ωB97M-V//PBE0-D3(BJ) predicts that the gas-phase reaction MoI3 + SiH4 → MoHI2 + SiH3I (remark: not checked against measurements) has a heat of reaction at 298 K (ΔH, negative if exothermic) of 82.9 kJ/mol, a Gibbs free energy change of the reaction at 298 K and 1 bar of 71 kJ/mol, a Gibbs free energy change of the reaction at 500 K and 1 bar of 61 kJ/mol and a Gibbs free energy change of the reaction at 700 K and 1 bar of 50 kJ/mol.
CCSD(T)//ωB97X-D3(BJ) gives H⁻ formation from gaseous SnH2F by electron-induced ion-pair dissociation, leaving SnHF⁺ (remark: not checked against measurements) a 0 K thermochemical threshold energy of 10.20 eV.
optB88-vdW//rev-vdW-DF2 predicts that the splitting of the cyclic adsorbate CH2CHCHCHCHCH into adsorbed C6H6 and one hydrogen adatom on the (111) face of molybdenum (remark: the same calculation in rev-vdW-DF2 missed its lab check) has a reaction barrier measured from the adsorbed reactant of 0.31 eV.
r²SCAN on r²SCAN+rVV10 geometries gives one H2 molecule in hydrogenated amorphous silicon carbide (a-SiC:H, 42 at.% H, Si40C44H60 cell) (single-cell bottleneck, center-to-nearest-atom distance 1.23 Å in the pristine glass, closest gas–glass approach 1.76 Å between H and H) (remark: not checked against measurements; the glass is a bond-switching model) a permeation activation energy EP (maximum along the most favorable pathway through the glass, measured from the free gas) of 0.44 eV and an energy barrier for diffusion along the easiest path through the glass (highest point minus lowest-energy site) of 0.46 eV.
RPBE//r²SCAN+rVV10 predicts that the etch reaction Rh(s) + 2 Hhfac(g) → Rh(hfac)2(g) + H2(g) of bulk Rh (space group Fm-3m) (remark: only r2SCAN+rVV10 has a lab check's verdict) has an overall energy of reaction per atom etched of 1.68 eV.
r²SCAN + transition-state theory with r²SCAN vibrations predicts that a vacant Al site (VAl) in Al3Ni (space group Pnma) (remark: this method missed its lab check on diffusion in compounds) has a log₁₀ of the defect's own diffusivity parallel to a (cm²/s, not multiplied by defect concentration) at 300 °C of -7.4.
rev-vdW-DF2//r²SCAN+rVV10 gives the reaction SiHCl3(g) + H* → SiHCl2* + HCl(g) (exchange with a surface group; the two bonds swap partners) at a surface Si atom that is rebonded to a step on stepped H-covered Si(001)-(2×1) with SB steps of the rebonded type (surface supercell of 4.73 nm²) (remark: not checked against measurements) an activation barrier from the adsorbed state of 1.72 eV, an apparent barrier referenced to separated reactants of 1.40 eV, a reverse barrier height with respect to the products in their adsorbed state of 1.14 eV and an overall reaction barrier, maximum energy rise from any state to a subsequent state, including product desorption of 1.72 eV.
r²SCAN-D4//ωB97X-D3(BJ) predicts that the gas-phase ion-pair formation e⁻ + tBuCOOH → (CH3)3CCO⁺ + OH⁻ + e⁻ (parent molecule: pivalic acid) (remark: not checked against measurements) has a 0 K thermochemical threshold energy of 9.38 eV.
binary-encounter-Bethe (BEB) theory on Hartree-Fock orbitals with an ωB97M-V threshold predicts that gaseous CuCp (name: (cyclopentadienyl)copper) (remark: not checked against measurements; Hartree-Fock's electronic state may differ from DFT's) has an electron-impact TICS at 50 eV of 12.2 Å², an electron-impact TICS at 70 eV of 13.2 Å², an electron-impact TICS at 100 eV of 13.3 Å², an electron-impact TICS at 200 eV of 11.4 Å², an electron-impact TICS at 500 eV of 7.28 Å² and an electron-impact TICS at 1000 eV of 4.61 Å².
ωB97M-V/C-PCM//B3LYP-D4 gives the aqueous etch step in which acetic acid breaks the Mo-O bond of the MoO3 model cluster MoO2(OH)-OMoO2OH (plus 3 explicit H2O, etchant conc. 1 M, route beginning with attachment of the incoming group to the metal) (remark: this method missed its lab check; in ωB97M-V/SMD it lies below a neighboring minimum, so is no barrier from that side; includes the metal's uptake of water; the metal may hold too few waters; forms with a further bridge, which can be much lower, were left out) a relative Gibbs energy of TS1 (Mo-O bond forming and H transfer, 25 °C, separated reactants taken as zero) of 12.3 kJ/mol and a G_rel of the 4th TS (Mo–O bond-breaking step, 25 °C, separated reactants as reference) of 24.9 kJ/mol.
hybrid DFT (HSE06) predicts that a Si atom (bonded to 3 N at 1.68 to 1.78 Å and 1 Si at 2.30 Å; 0.8 Å into the amorphous Si2N2O from the interface) in a stack of Si2N2O/Si(001) (remark: one small model of the interface) has a ground-state intrinsic atomic orbital charge q_IAO of Si of 1.13 e.
RPBE + dilute-defect thermodynamics predicts that Ta2Si (space group I4/mcm) (0.2 at.% Si-rich) (remark: the same calculation in r2SCAN missed its lab check on diffusion in compounds) has an effective activation energy of Si vacancy diffusion along the c axis at 300 °C (formation + migration) of 5.32 eV, an effective activation energy of Ta vacancy diffusion along the c axis at 300 °C (formation + migration) of 4.51 eV, a Q_eff ∥ c (300 °C, Ta antisite-vacancy pair, formation + migration) of 11.12 eV, a Q_eff for c-axis diffusion via divacancies at 300 °C, E_f + Em of 6.22 eV, a c-axis effective activation energy for diffusion mediated by Si interstitials at 300 °C, E_f + Em of 4.29 eV and a c-axis effective activation energy for diffusion mediated by Ta interstitials at 300 °C, E_f + Em of 9.22 eV.
r²SCAN-D4//ωB97X-D3(BJ) predicts that the gas-phase dissociative ionization e⁻ + Ru(chd)(CO) → Ru(CO)⁺ + chd + 2 e⁻ (chd: 1,3-cyclohexadiene) (remark: not checked against measurements) has a 0 K thermochemical threshold energy of 10.51 eV.
harmonic transition-state theory on RPBE//rev-vdW-DF2 gives the reaction IrF2* + H* → IrF* + HF* on Ir(211) precovered with 3.7 N per nm² (A = 1.09 nm²) a log10 of the site-normalized backward rate constant in s⁻¹ at unit coverages, 300 °C of 6.2.
r²SCAN+rVV10 predicts that ZnMe2 adsorbed on fluorinated α-Al2O3(0001), with 15.3 bridging F per nm² (undissociated, 0.73 molecules/nm²) has a minimum non-bonding separation of adsorbate Zn from surface F of 3.23 angstrom.
binary-encounter-Bethe (BEB) theory on Hartree-Fock orbitals with an ωB97M-V threshold predicts that gaseous NbMe4 (name: tetramethylniobium) (remark: not checked against measurements; Hartree-Fock's electronic state may differ from DFT's) has an electron-impact TICS at 50 eV of 16.8 Å², an electron-impact TICS at 70 eV of 17.6 Å², an electron-impact TICS at 100 eV of 16.9 Å², an electron-impact TICS at 200 eV of 13.3 Å², an electron-impact TICS at 500 eV of 7.69 Å² and an electron-impact TICS at 1000 eV of 4.64 Å².
transition-state theory on ωB97M-V//r²SCAN+rVV10 gives the reaction O-H* + Ru(EtCp)2 → O-Ru(EtCp)* + EtCpH (Ru(EtCp)2 = bis(ethylcyclopentadienyl)ruthenium) at a full inhibitor layer of trimethoxy(propyl)silane (bound by Si(nPr)(OMe)3 + H* → SiC5H13O2* + CH4O; 2.5 per nm²) on amorphous HfO2 with 6.7 OH per nm² (1.19 nm² cell, gas at 10 Pa) (remark: not checked against measurements; from a constrained structure, not a true saddle; one patch of a glass that a learned potential made; with estimated vibrations) an Arrhenius activation energy of the surface reaction starting from the adsorbed state at 250 °C of 4.73 eV, a log10(k/s⁻¹) from the adsorbed state at 250 °C of -33.1 and a lg of the reactive collision probability at the surface at 250 °C of -43.9.
r²SCAN + Landauer transport gives Si substituting for Al at the (211) twin boundary in θ-CuAl2 (1.36 solute atoms per nm²) (remark: this method missed its lab check on pure metals' clean boundaries; may include another fault beside the boundary; may not be converged) a RA_doped − RA_clean of 0.028 fΩ m², an ASR (area-specific resistance) of 0.942 fΩ m², an average reflection probability R of 47.3 % and a G/A (Landauer) of 0.5017 ×10¹⁵ S/m².
DFT (r2SCAN) gives a single O2 molecule in an interstitial position in amorphous 2:1 Ga-Zn oxide (at a site beside a void where it rests at charge 0 as a triplet O2 molecule, with O bonded to Zn at 2.34 Å, Zn at 2.48 Å, and O bonded to Zn at 2.37 Å) (remark: a learned potential made the glass; not checked against measurements, and a related check on crystals missed; one site in one model; includes a lasting rearrangement of the glass) an effective Hubbard correlation energy U of the defect of 0.64 eV.
PBEsol on r²SCAN+rVV10 geometries gives perovskite KTaO3 ((001) film at -3% biaxial strain, space group P4mm, pseudocubic axes a ≤ b) (remark: not checked against measurements; functionals give different space groups) an average BEC of O along a of -3.18 e, a bb component of the Born effective charge tensor averaged over O sites of -3.18 e and a Born effective charge along c averaged over all O ions of -2.57 e.
DFT (r2SCAN) predicts that a Zn atom (bonded to 3 O; to 4 O without the defect; 2.25 Å from the defect) at an O vacancy (charge 0; the missing O was bonded to 3 In; nearest metals In at 2.0 Å, Zn at 2.2 Å, In at 2.4 Å, In at 2.5 Å and In at 2.9 Å) in amorphous indium gallium zinc oxide with an atomic ratio of In:Ga:Zn = 5:1:3 (remark: such values missed their lab check; a learned potential made the glass; the structure isn't a minimum in HSE06; it may ionize in a larger cell) has a ⁶⁷Zn quadrupole coupling constant (C_Q) of -23.5 MHz and an EFG asymmetry parameter η of 0.54.
detailed balance with unit sticking on RPBE//rev-vdW-DF2 gives Ni(CH2CHCH2)2 adsorbed on the Ni/Si termination of NiSi(111) (remark: the same calculation in rev-vdW-DF2 missed its lab check on binding energies) a log10(k_des/s⁻¹) at 200 °C of 0.0, a log10(k_des/s⁻¹) at 300 °C of 3.2 and a log10(k_des/s⁻¹) at 400 °C of 5.3.
ωB97X-D3(BJ) predicts that gaseous SiCl4(NHMe2)⁺ (doublet, in loosely held pieces, cation of: tetrachloro(dimethylamine)silicon) has a zero point energy (ZPE) of 2.698 eV.
r²SCAN+rVV10 gives V_Al at a (10-10) 180° domain wall in wurtzite AlN (zigzag inversion domain wall IDB*, defect charge -3, one defect in every 93 Å² of wall plane) (remark: not checked against measurements; uncorrected for its images' field, which can attract the wall) a defect binding energy at the domain wall, where positive values favour binding of 0.644 eV and a magnitude of the defect energy difference between the two domains of 0.000 eV.